Relaxed structures from a DFT study of the etch step (*N)SiF3 + H(g) → *N• + SiHF3(g) (H• breaking the last Si-N back bond, from the Si side; once the site has reacted with 2 HF) on amorphous Si3N4 with 4.3 F and 4.3 NH per nm²

They can include metastable forms, forms that only their symmetry keeps from distorting, and reference structures, such as a clean host or a free molecule. Many lattices were held, and may come from another functional. Learned potentials proposed many of the starting structures, and made any amorphous part.

A slab (7 F, 21 H, 41 N and 31 Si atoms, net moment 1 μB), relaxed in r2SCAN+rVV10 with the first 39 atoms held:
100
Lattice="10.7284 0 0 0.5929 10.8538 0 0 0 25" pbc="T T F"
H 2.188 4.547 6
H 5.754 2.33 6.18
H 10.494 4.261 6.169
H 3.997 7.335 6.398
H 6.981 8.052 6.418
H 3.483 2.948 6.589
H 6.258 10.457 6.727
H 5.228 4.859 6.786
Si 1.007 4.577 6.898
H 1.956 8.568 7.009
H 10.335 1.802 7.179
N 3.734 6.919 7.282
Si 5.192 1.868 7.478
N 3.711 2.662 7.536
N 8.811 6.255 7.483
H 2.967 10.382 7.474
N 5.474 0.144 7.553
H 8.732 0.884 7.606
H 11.187 8.916 7.608
N 0.959 6.191 7.706
Si 7.428 7.49 7.714
N 8.138 0.096 7.828
Si 4.791 5.75 7.882
Si 2.231 7.385 7.867
N 10.335 8.554 8.019
N 1.193 3.546 8.275
Si 10.277 6.88 8.401
N 3.258 10.443 8.433
Si 10.619 2.415 8.501
N 6.178 6.616 8.522
Si 6.697 0.455 8.707
N 6.376 2.136 8.839
Si 2.889 3.427 8.774
Si 9.291 9.658 8.783
Si 8.696 4.95 8.914
N 7.897 8.588 8.904
N 9.094 3.269 8.985
N 3.942 4.813 9.137
N 2.371 7.853 9.543
N 0.53 1.142 9.593
Si 3.491 9.259 9.639
Si 2.247 0.786 9.654
Si 7.465 3.051 9.803
N 9.793 5.972 9.787
N 7.271 4.747 9.858
N 3.044 2.276 10.024
N 4.994 8.63 9.999
Si 6.659 8.915 10.051
Si 6.446 6.199 10.2
N 9.669 10.427 10.318
N 7.12 10.537 10.352
Si 3.946 5.077 10.826
Si 10.491 0.28 10.925
N 3.42 10.549 10.863
N 7.119 7.555 11.047
Si 1.973 7.057 11.091
N 5.041 6.269 11.23
N 2.307 5.336 11.271
N 7.684 2.538 11.424
Si 10.031 5.797 11.447
Si 8.442 10.316 11.535
Si 3.67 2.452 11.625
N 4.712 3.771 11.582
Si 4.713 7.909 11.594
N 11.114 7.106 11.717
N 10.484 4.139 11.788
N 0.996 9.796 11.779
N 3.061 7.958 12.119
N 4.745 1.254 12.213
N 10.116 1.387 12.181
Si 9.297 2.865 12.195
Si 4.488 10.628 12.249
Si 1.404 4.249 12.319
N 8.982 8.87 12.436
Si 6.439 1.758 12.482
H 5.06 4.068 12.49
N 8.736 6.036 12.544
Si 7.939 7.517 12.515
Si 10.672 8.596 12.492
N 5.438 9.201 12.496
N 2.285 2.797 12.604
N 7.306 0.363 12.874
Si 2.209 9.281 12.903
H 10.629 1.198 13.037
H 8.721 5.448 13.368
H 5.632 9.067 13.485
N 3.293 10.458 13.542
H 2.485 2.753 13.601
F 6.284 2.74 13.73
F 8.922 3.192 13.715
H 7.612 0.098 13.797
F 1.346 4.93 13.774
F 7.044 7.528 13.843
N 0.94 8.696 13.929
H 1.056 7.918 14.568
Si 2.37 0.388 14.979
F 0.932 1.047 14.989
F 3.387 1.579 15.199
H 6.037 10.466 15.215
F 3.037 10.315 16.245
